Within DFT (r2SCAN), V2FeCo3 in C2, no. 5 ((001) biaxial strain, ε = +1.5%) (remark: doubtful) is found to have a total magnetic moment per atom of 0.86 μB per atom. Within DFT (LDA), Ag8CuSn3 in P3m1 (at 1 GPa) (remark: doubtful) is found to have a mean density of states in a window of roughly ±0.4 eV centred on EF of 0.354 states/eV per atom.